First-principles data

When rock-salt TaC (Fm-3m) is calculated with r²SCAN, the tensile strain at the peak stress is 16 % and the ideal tensile strength along a cube axis is 43.0 GPa.

When tetragonal La2O (P4/mmm, tetragonal) is calculated with r²SCAN, the tensile strain at the peak stress is 28 % and the ideal tensile strength along c is 5.39 GPa.

We ran r²SCAN on hexagonal Ta5N6 (P63/mcm, hexagonal) and found that its tensile strain at the peak stress is 20 % and its ideal tensile strength along c is 79.6 GPa.